DFT results

Q: What does PBE give for orthorhombic Sn2Se3 (space group No. 63)?
A: The theoretical density is 5.67 g/cc and the cohesive energy is 3.17 eV per atom.